t-HfO2 (101) slab in vacuum (P42/nmc, 2 cation layers), 4 adsorbed H2O per face per 45 Å² surface unit cell, indices based on a 3.6 × 3.6 × 5.2 Å unit cell by LDA on r2SCAN+rVV10 geometries (remark: not checked against measurements; it may have no barrier to the lower form; only metastable) -> energy measured from the monoclinic (P21/c) bulk and a reservoir of free H2O at 0 K -362.3 meV per cation
isolated slab with 6 metal-atom layers built from bulk antipolar Pbca ZrO2 in the (100) orientation, 1 adsorbed H2O per face per 27 Å² surface unit cell, indices based on a 10.1 × 5.3 × 5.1 Å unit cell by PBEsol on r2SCAN+rVV10 geometries (remark: not checked against measurements) -> energy measured from the monoclinic (P21/c) bulk and a reservoir of free H2O at 0 K 234.0 meV per cation, ΔE_bulk of the parent phase relative to the m-phase (P21/c) 41.0 meV per cation
m-Hf0.5Zr0.5O2 (-101) slab in vacuum (P21/c, 8 cation layers), 1 H2O adsorbed on each side of the slab per 35 Å² cell, alternating Hf and Zr cation planes by r2SCAN on r2SCAN+rVV10 geometries (remark: not checked against measurements) -> energy measured from the monoclinic (P21/c) bulk and a reservoir of free H2O at 0 K 192.9 meV per cation